At the r2SCAN+rVV10, with HSE06's ε∞ level, Zn3MnS4 (I-42m) shows an ω_max(Γ) with LO–TO splitting of 350 cm⁻¹.
According to r2SCAN with independent particles and HSE06's gap, where absorption reaches 1 per μm, monoclinic Ga2O3 has an E(α = 1 μm⁻¹) of 4.28 eV.
According to r2SCAN+rVV10, PtGeS (Pca21) has an average volume per atom of 16.9 Å³/atom.
According to Boltzmann equation in the hybrid HSE06, with Te's mass set to 32.1, chalcopyrite CuGaTe2 (temperature: 300, mass of: Te, mass: 32.1) has a proportion of lattice thermal conductivity due to interband phonon tunnelling at 300 K (Boltzmann transport, HSE06, modified mass for one element) of 1.28 %, a proportion of heat-carrying phonon scattering due to 4-phonon interactions at 300 K (Peierls-Boltzmann equation, HSE06 hybrid functional, one element assigned a different mass) of 15.2 %, a Λ_50% of κ_L accumulation (300 K, BTE, HSE06, one element's mass changed) of 287.0 nm, an a-axis phonon thermal conductivity κ_ph at T = 300 K from HSE06 Boltzmann transport with one element's mass artificially changed of 11.25 W m⁻¹ K⁻¹, a κ_ph,b (300 K, HSE06 BTE, modified mass for one atomic species) of 11.25 W m⁻¹ K⁻¹ and a c-axis κ_L at 300 K (HSE06, phonon BTE, one element's mass modified) of 12.01 W m⁻¹ K⁻¹.
According to DFT (r2SCAN), pyrochlore Y2Hf2O7 (Fd-3m) has a maximum eigenvalue of the hole effective-mass tensor of 1.38 m₀, an energy separation to the next band at the valence band maximum of 0.00 eV, a smallest energy separation to the next band among states near the valence band maximum of 0.00 eV and an energy separation between the VBM and the opposite-spin valence band edge of 0.00 eV.
At the DD-r2SCANH level, PrAsTe (Pnma) (remark: 4f levels left out) shows a calculated band gap of 0.41 eV.
According to DFT (r2SCAN), Al4TiO8 (C2/m) has an aa component of the lattice thermal conductivity tensor at 300 K (BTE with r2SCAN force constants) of 10.63 W m⁻¹ K⁻¹, a lattice thermal conductivity along the b axis at 300 K (BTE, r2SCAN) of 30.79 W m⁻¹ K⁻¹, a lattice thermal conductivity along [001] at 300 K obtained by solving the BTE with r2SCAN force constants of 14.12 W m⁻¹ K⁻¹, a Λ at κ_cum/κ_L = 0.5 (r2SCAN phonon BTE, 300 K) of 34.3 nm, a Tr(κ_L)/3 of the isotopically pure material at 300 K (BTE, r2SCAN functional) of 18.93 W m⁻¹ K⁻¹ and a four-phonon contribution to the total scattering rate of heat-carrying phonons at 300 K (BTE, r2SCAN) of 5.3 %.
At the r2SCAN, from the Fermi surface level, D024 ZrPt3 (P63/mmc) shows an average plasma frequency of 2.20 eV.